With r²SCAN on HSE06 geometries, we obtain for an aluminum-for-silicon substitution ($\mathrm{Al_{Si}}$) in 4H-SiC (4H polytype, charge 0, spin 1/2, on the hexagonal site of Si, about C1 symmetry, nucleus: C with 4 Si at 1.88 to 1.90 Å, 3.01 Å from the atom with the most spin) (remark: the cell is far too small for this state; sensitive to the k-mesh; rough, as it's sensitive to the k-mesh; in a test radical the isotropic part was over 25% off the all-electron value) an isotropic ¹³C hyperfine coupling a of 6.70 MHz and an axial ¹³C hyperfine coupling b (A∥ = a + 2b) of 4.98 MHz.